Simulation summary

compound & space group & functional & mean electron mass [m_e] \\
\hline
KNaFe2Br8 & P-3 & r2SCAN+U+rVV10 & 31.00 \\
As3ScSr3 & Cmce & r2SCAN+rVV10 & 2.10 \\
O6PaTaV & P-31c & r2SCAN+U & 29.00 \\
K3PmBi2Se6 & C2/m & r2SCAN+rVV10 & 0.58 \\